Computed values

A Ga atom (neighbours O at 1.82, 1.85 and 1.87 Å; nearest metal Zn at 3.04 Å; 1.8 Å from the defect) with the most spin in its sphere at an O vacancy (charge +1; the missing O was bonded to 1 In and 2 Ga; nearest metals Ga at 1.8 Å, Ga at 2.0 Å, In at 2.5 Å, In at 3.2 Å and Ga at 3.7 Å) in amorphous phase of InGaZnO4 (3 K/ps quench) was studied in DFT (r2SCAN) (remark: a learned potential made the glass; this form is never the stable one in HSE06), where its site-projected s spin magnetisation (PAW sphere) equals 0.053 electrons, its l = 1 projected spin population in the atom's PAW augmentation sphere equals 0.077 electrons and its d-orbital spin population in the atom's PAW sphere equals 0.010 electrons.
Within LAK on r2SCAN geometries, an In atom (neighbours O at 2.07, 2.08, 2.12, 2.20 and 2.21 Å; nearest metal Zn at 2.89 Å; 4.27 Å from the defect) at interstitial H (charge 0; as H on metal; nearest metals Zn at 1.7 Å, Zn at 1.7 Å, In at 2.8 Å, Zn at 3.0 Å and In at 3.0 Å) in indium zinc oxide (amorphous, 1 In per 5 Zn) (remark: a learned potential made the glass; the structure isn't a minimum in HSE06; this form is never the stable one in HSE06) is found to have a site-projected s spin magnetisation (PAW sphere) of -0.001 electrons, a l = 1 projected spin population in the atom's PAW augmentation sphere of 0.000 electrons and a d-orbital spin population in the atom's PAW sphere of 0.001 electrons.
An O atom (neighbours Ga at 1.84 Å (which has 3 O), In at 2.06 Å (6 O), Zn at 2.10 Å (5 O); 3.15 Å from the defect) at an O vacancy (charge +1; the missing O was bonded to 2 In and 2 Ga; nearest metals Ga at 1.9 Å, In at 2.3 Å, Ga at 2.5 Å, In at 2.8 Å and In at 3.6 Å) in amorphous In-Ga-Zn-O (In:Ga:Zn = 2:3:1) was studied in DFT (r2SCAN) (remark: a learned potential made the glass; it may ionize in a larger cell; this form is never the stable one in HSE06), where its site-projected s spin magnetisation (PAW sphere) equals 0.004 electrons and its l = 1 projected spin population in the atom's PAW augmentation sphere equals 0.050 electrons.
An O atom (neighbours Ga at 1.85 Å (which has 4 O), Ga at 1.90 Å (3 O), Zn at 1.94 Å (5 O); 3.06 Å from the defect) at an O vacancy (charge +1; the missing O was bonded to 1 Ga and 3 Zn; nearest metals Ga at 2.0 Å, Zn at 2.2 Å, Zn at 2.3 Å, Zn at 2.7 Å and Zn at 3.3 Å) in gallium zinc oxide (amorphous, 1 Ga per 2 Zn) was studied in LAK on r2SCAN geometries (remark: a learned potential made the glass; this form is never the stable one in HSE06), where its site-projected s spin magnetisation (PAW sphere) equals 0.007 electrons and its l = 1 projected spin population in the atom's PAW augmentation sphere equals 0.048 electrons.
Within HSE06 on r2SCAN geometries, an O atom (neighbours Ga at 1.87 Å (which has 5 O), Zn at 1.92 Å (4 O), Zn at 1.95 Å (4 O); 5.95 Å from the defect) at an O vacancy holding one H (charge 0; as H on metal; the missing O was bonded to 2 Ga and 1 Zn; nearest metals Zn at 1.8 Å, Ga at 1.9 Å, Zn at 2.5 Å, Ga at 2.8 Å and Ga at 3.3 Å) in gallium zinc oxide (amorphous, 1 Ga per 1 Zn) (remark: a learned potential made the glass; this form is never the stable one in HSE06) is found to have a site-projected s spin magnetisation (PAW sphere) of 0.009 electrons and a l = 1 projected spin population in the atom's PAW augmentation sphere of 0.059 electrons.
Within DFT (r2SCAN), an O atom (neighbours In at 2.17 Å (which has 4 O), In at 2.18 Å (6 O), In at 2.21 Å (6 O), In at 2.39 Å (6 O); 3.0 Å from the defect) at an O vacancy (charge +1; the missing O was bonded to 3 In; nearest metals In at 2.0 Å, In at 2.2 Å, In at 2.3 Å, In at 3.1 Å and In at 3.6 Å) in amorphous In-Ga-Zn oxide (In:Ga:Zn = 10:1:1) (remark: a learned potential made the glass; it may ionize in a larger cell; this form is never the stable one in HSE06) is found to have a site-projected s spin magnetisation (PAW sphere) of 0.005 electrons and a l = 1 projected spin population in the atom's PAW augmentation sphere of 0.037 electrons.
Within LAK on r2SCAN geometries, an O atom (neighbours Ga at 1.92 Å (which has 5 O), Zn at 2.01 Å (4 O), In at 2.15 Å (6 O); 2.89 Å from the defect) at an O vacancy (charge +1; the missing O was bonded to 1 In, 1 Ga and 1 Zn; nearest metals In at 1.5 Å, Zn at 2.1 Å, Zn at 2.8 Å, Ga at 3.2 Å and Ga at 3.4 Å) in amorphous In-Ga-Zn-O (In:Ga:Zn = 4:2:3) (remark: a learned potential made the glass; this form is never the stable one in HSE06) is found to have a site-projected s spin magnetisation (PAW sphere) of 0.006 electrons and a l = 1 projected spin population in the atom's PAW augmentation sphere of 0.054 electrons.
A Ga atom (neighbours O at 1.77, 1.82, 1.85 and 1.88 Å; nearest metal Ga at 2.75 Å; 4.29 Å from the defect) at an O vacancy holding one H (charge 0; as H on metal; the missing O was bonded to 3 Ga; nearest metals Ga at 1.8 Å, Ga at 1.9 Å, Ga at 2.1 Å, Ga at 3.1 Å and Ga at 3.3 Å) in amorphous Ga2O3 was studied in LAK on r2SCAN geometries (remark: a learned potential made the glass; this form is never the stable one in HSE06), where its site-projected s spin magnetisation (PAW sphere) equals 0.003 electrons, its l = 1 projected spin population in the atom's PAW augmentation sphere equals 0.000 electrons and its d-orbital spin population in the atom's PAW sphere equals 0.002 electrons.
An O atom (neighbours Ga at 1.88 Å (which has 4 O), Ga at 1.88 Å (4 O), Ga at 1.92 Å (3 O); 2.96 Å from the defect) at an O vacancy holding one H (charge 0; as H on metal; the missing O was bonded to 2 Ga and 1 Zn; nearest metals Ga at 1.6 Å, Ga at 1.8 Å, Zn at 2.2 Å, Ga at 2.9 Å and Ga at 3.1 Å) in gallium zinc oxide (amorphous, 5 Ga per 1 Zn) was studied in LAK on r2SCAN geometries (remark: a learned potential made the glass; it may ionize in a larger cell; this form is never the stable one in HSE06), where its site-projected s spin magnetisation (PAW sphere) equals 0.007 electrons and its l = 1 projected spin population in the atom's PAW augmentation sphere equals 0.058 electrons.
Within DFT (r2SCAN), a Ga atom (neighbours O at 1.83, 1.86 and 1.96 Å; H at 2.20 Å; nearest metal Ga at 3.01 Å; 1.87 Å from the defect) with the most spin in its sphere at an O vacancy holding two H (charge +1; as H2; the missing O was bonded to 3 Ga; nearest metals Ga at 1.9 Å, Ga at 2.4 Å, Ga at 2.8 Å, Ga at 3.0 Å and Ga at 3.2 Å) in amorphous In-Ga-Zn-O (In:Ga:Zn = 1:4:1) (remark: a learned potential made the glass; this form is never the stable one in HSE06) is found to have a site-projected s spin magnetisation (PAW sphere) of 0.175 electrons, a l = 1 projected spin population in the atom's PAW augmentation sphere of 0.134 electrons and a d-orbital spin population in the atom's PAW sphere of 0.000 electrons.
Within HSE06 on r2SCAN geometries, an O atom (neighbours Ga at 1.85 Å (which has 3 O), Zn at 1.92 Å (4 O), In at 2.13 Å (5 O); 3.26 Å from the defect) at an O vacancy holding two H (charge +1; as H2; the missing O was bonded to 2 In, 1 Ga and 1 Zn; nearest metals Ga at 2.0 Å, Zn at 2.6 Å, In at 2.8 Å, In at 3.1 Å and In at 3.6 Å) in amorphous In-Ga-Zn-O (In:Ga:Zn = 3:2:1) (remark: a learned potential made the glass; it may ionize in a larger cell; this form is never the stable one in HSE06) is found to have a site-projected s spin magnetisation (PAW sphere) of 0.011 electrons and a l = 1 projected spin population in the atom's PAW augmentation sphere of 0.048 electrons.
Within HSE06 on r2SCAN geometries, an H atom (neighbours Zn at 1.68 Å (which has 3 O), Ga at 1.70 Å (4 O); nearest O at 2.44 and 2.52 Å; H at 1.94 Å) at an O vacancy holding two H (charge +1; as two H on metals; the missing O was bonded to 1 In, 1 Ga and 1 Zn; nearest metals Zn at 1.7 Å, Ga at 2.0 Å, In at 2.3 Å, Ga at 2.8 Å and Zn at 3.6 Å) in amorphous In-Ga-Zn-O (In:Ga:Zn = 2:1:1) (remark: a learned potential made the glass; the structure isn't a minimum in HSE06; this form is never the stable one in HSE06) is found to have a site-projected s spin magnetisation (PAW sphere) of 0.104 electrons.
Within LAK on r2SCAN geometries, an O atom (neighbours Ga at 1.86 Å (which has 4 O), Ga at 1.91 Å (3 O), Zn at 1.92 Å (4 O); 3.08 Å from the defect) at an O vacancy holding one H (charge 0; as H on metal; the missing O was bonded to 1 Ga and 3 Zn; nearest metals Ga at 1.8 Å, Zn at 1.9 Å, Zn at 2.4 Å, Zn at 2.7 Å and Ga at 2.9 Å) in amorphous In-Ga-Zn-O (In:Ga:Zn = 1:3:6) (remark: a learned potential made the glass; it may ionize in a larger cell; this form is never the stable one in HSE06) is found to have a site-projected s spin magnetisation (PAW sphere) of 0.013 electrons and a l = 1 projected spin population in the atom's PAW augmentation sphere of 0.067 electrons.
An H atom (neighbours Zn at 1.79 Å (which has 4 O), In at 1.96 Å (5 O); nearest O at 2.33 and 2.41 Å) with the most spin in its sphere at interstitial H (charge 0; as H on metal; nearest metals Zn at 1.8 Å, In at 2.0 Å, In at 2.7 Å, Zn at 2.9 Å and Zn at 3.6 Å) in amorphous In-Ga-Zn oxide (In:Ga:Zn = 5:1:3) was studied in HSE06 on r2SCAN geometries (remark: a learned potential made the glass; the structure isn't a minimum in HSE06; this form is never the stable one in HSE06), where its site-projected s spin magnetisation (PAW sphere) equals 0.215 electrons.
An O atom (neighbours Zn at 1.97 Å (which has 4 O), In at 2.17 Å (6 O), In at 2.18 Å (6 O), In at 2.25 Å (6 O); 2.49 Å from the defect) with the most spin in its sphere at interstitial H (charge 0; as H on metal; nearest metals Zn at 1.7 Å, In at 1.9 Å, In at 3.4 Å, In at 3.5 Å and Zn at 3.6 Å) in amorphous In-Ga-Zn-O (In:Ga:Zn = 3:1:1) was studied in HSE06 on r2SCAN geometries (remark: a learned potential made the glass; the structure isn't a minimum in HSE06; this form is never the stable one in HSE06), where its site-projected s spin magnetisation (PAW sphere) equals 0.006 electrons and its l = 1 projected spin population in the atom's PAW augmentation sphere equals 0.239 electrons.
An In atom (neighbours O at 2.06, 2.08, 2.11 and 2.39 Å; nearest metal Ga at 2.97 Å; 5.2 Å from the defect) at an O vacancy holding one H (charge 0; as H on metal; the missing O was bonded to 3 Ga; nearest metals Ga at 1.8 Å, Ga at 1.8 Å, Ga at 2.4 Å, Ga at 3.4 Å and Ga at 3.5 Å) in amorphous In-Ga oxide (In:Ga = 1:5) was studied in HSE06 on r2SCAN geometries (remark: a learned potential made the glass; this form is never the stable one in HSE06), where its site-projected s spin magnetisation (PAW sphere) equals 0.066 electrons, its l = 1 projected spin population in the atom's PAW augmentation sphere equals 0.054 electrons and its d-orbital spin population in the atom's PAW sphere equals 0.012 electrons.
Within HSE06 on r2SCAN geometries, an O atom (neighbours Ga at 1.80 Å (which has 4 O), Zn at 1.92 Å (4 O), Zn at 1.97 Å (5 O); H at 2.25 Å; 2.24 Å from the defect) at an O vacancy holding two H (charge +1; as two H on metals; the missing O was bonded to 2 Ga and 2 Zn; nearest metals Ga at 2.2 Å, Zn at 2.4 Å, Ga at 2.4 Å, Zn at 2.6 Å and Ga at 3.6 Å) in amorphous Ga-Zn oxide (Ga:Zn = 2:1) (remark: a learned potential made the glass; this form is never the stable one in HSE06) is found to have a site-projected s spin magnetisation (PAW sphere) of 0.005 electrons and a l = 1 projected spin population in the atom's PAW augmentation sphere of 0.095 electrons.
Within LAK on r2SCAN geometries, an O atom (neighbours Zn at 1.90 Å (which has 4 O), Zn at 1.95 Å (4 O), Zn at 1.97 Å (4 O), Zn at 2.10 Å (4 O); 3.32 Å from the defect) at an O vacancy holding one H (charge 0; as H on metal; the missing O was bonded to 4 Zn; nearest metals Zn at 1.5 Å, Zn at 2.3 Å, Zn at 2.9 Å, Zn at 3.1 Å and Zn at 3.2 Å) in amorphous In-Ga-Zn-O (In:Ga:Zn = 1:1:4) (remark: a learned potential made the glass; it may ionize in a larger cell; this form is never the stable one in HSE06) is found to have a site-projected s spin magnetisation (PAW sphere) of 0.005 electrons and a l = 1 projected spin population in the atom's PAW augmentation sphere of 0.035 electrons.
Within DFT (r2SCAN), a Zn atom (neighbours O at 1.93, 1.94 and 2.00 Å; nearest metal Zn at 2.88 Å; 1.99 Å from the defect) at an O vacancy holding one H (charge 0; as H on metal; the missing O was bonded to 1 Ga and 3 Zn; nearest metals Ga at 1.7 Å, Zn at 2.0 Å, Zn at 2.0 Å, Zn at 2.2 Å and Zn at 3.1 Å) in gallium zinc oxide (amorphous, 1 Ga per 5 Zn) (remark: a learned potential made the glass; this form is never the stable one in HSE06) is found to have a site-projected s spin magnetisation (PAW sphere) of 0.022 electrons, a l = 1 projected spin population in the atom's PAW augmentation sphere of 0.037 electrons and a d-orbital spin population in the atom's PAW sphere of 0.016 electrons.
Within LAK on r2SCAN geometries, an In atom (neighbours O at 2.09, 2.17, 2.25 and 2.31 Å; H at 2.09 Å; nearest metal In at 2.94 Å; 1.97 Å from the defect) with the most spin in its sphere at an O vacancy holding one H (charge 0; as H on metal; the missing O was bonded to 3 In and 1 Ga; nearest metals In at 2.0 Å, Ga at 2.1 Å, In at 2.2 Å, In at 2.3 Å and Zn at 3.2 Å) in amorphous In-Ga-Zn-O (In:Ga:Zn = 3:1:2) (remark: a learned potential made the glass; it may ionize in a larger cell; this form is never the stable one in HSE06) is found to have a site-projected s spin magnetisation (PAW sphere) of 0.080 electrons, a l = 1 projected spin population in the atom's PAW augmentation sphere of 0.060 electrons and a d-orbital spin population in the atom's PAW sphere of 0.008 electrons.